Simulation summary

Ru2CuAl4 (space group No. 139); HSE06 hybrid DFT; calculated band gap: 0.00 eV
FePtNi14 (space group No. 38), biaxial ε∥ = -1.5%, (100) plane; HISS; calculated band gap: 0.00 eV
InAlSbAs (space group Pmm2); HSE06 hybrid DFT; calculated band gap: 1.00 eV
Cs2GeClBr5 (space group I4mm); CAM-B3LYP; calculated band gap: 5.00 eV
LiTiPb2O6 (space group No. 146), [1-100] axis strained by +3%, remaining dimensions unchanged; r2SCAN meta-GGA; calculated band gap: 0.00 eV
In2NP (space group No. 156); HLE17; calculated band gap: 0.00 eV
ordered Sn0.5Ge0.5S2 (space group No. 112); r²SCAN0; calculated band gap: 3.23 eV
NdIr2Cd (space group No. 51); PBEsol+SOC (remark: 4f levels left out); calculated band gap: 0.00 eV